Computed values

Si(110) with adsorbed H covering the rest of the surface, band of the bend of SiH bonded to three Si (2 modes per cell) at the reacting site before the step SiH2Cl* → SiH* + HCl(g) (at two bonded surface atoms (Ge-SiH2Cl and Ge-H)), 1.3 nm² per periodic cell | r²SCAN+rVV10 (remark: not checked against measurements; this method's intensities are noisy on Si and Ge, and weak ones by twofold or more) | IR intensity per cell from the dynamic dipole normal to the surface: 1.7 km/mol